Compound, Symmetry, Case, Theory, Result
CN2Zn, I-42d, -1.5% uniaxial strain along [110], rev-vdW-DF2, "energy relative to the unstrained cell 0.638 meV/atom; uniaxial stress, positive in tension -0.837 GPa"
AuGa2Mg4Pt3, C2, "+3% biaxial strain in the (001) plane, other dimensions held", PET-OMAD-S (machine-learned potential), "energy relative to the unstrained cell 21.27 meV/atom; mean in-plane stress, positive in tension 6.006 GPa"
ordered Ga0.75Al0.25N, P3m1, +1.2% biaxial strain in the (0001) plane, PET-MAD-S 1.6 (machine-learned potential), "energy relative to the unstrained cell 4.270 meV/atom; mean in-plane stress, positive in tension 5.035 GPa"
CdCl3Fr, Pm-3m, +0.75% shear strain between [110] and [001], PET-MAD-S 1.6+D3(BJ) (machine-learned potential), energy relative to the unstrained cell 0.100 meV/atom; shear stress 0.135 GPa
HgK2Se4Sn, I-42m, -1.5% biaxial strain in the (001) plane, DFT (PBEsol), "energy relative to the unstrained cell 1.975 meV/atom; mean in-plane stress, positive in tension -0.782 GPa"
chalcopyrite CuBSe2, I-42d, -1.5% uniaxial strain along [001], PET-OMAD-S+D3(BJ) (machine-learned potential), "energy relative to the unstrained cell 0.861 meV/atom; uniaxial stress, positive in tension -1.150 GPa"
ordered Mg0.75Zn0.25O, Pm-3m, "+2% biaxial strain in the (001) plane, other dimensions held", revTPSS, "energy relative to the unstrained cell 7.038 meV/atom; mean in-plane stress, positive in tension 6.919 GPa"
sphalerite TeZn, -, +1.6% uniaxial strain along [111], DFT-LDA, "energy relative to the unstrained cell 1.595 meV/atom; uniaxial stress, positive in tension 1.169 GPa"
La4N2S3, C2/c, -1.5% uniaxial strain along [010], r2SCAN meta-GGA, "energy relative to the unstrained cell 1.860 meV/atom; uniaxial stress, positive in tension -1.672 GPa"
orthorhombic Bi2O5Si, Cmc2_1, -3% uniaxial strain along [100], r2SCAN meta-GGA, "energy relative to the unstrained cell 3.907 meV/atom; uniaxial stress, positive in tension -2.913 GPa"
CdCl3Rb, P6_3/mmc, "+1.5% biaxial strain in the (10-10) plane, other dimensions held", PET-OMat-S (machine-learned potential), "energy relative to the unstrained cell 1.396 meV/atom; mean in-plane stress, positive in tension 0.461 GPa"
β-O3Te, -, "+2.4% biaxial strain in the (0001) plane, other dimensions held", DFT (PBEsol), "energy relative to the unstrained cell 6.513 meV/atom; mean in-plane stress, positive in tension 3.837 GPa"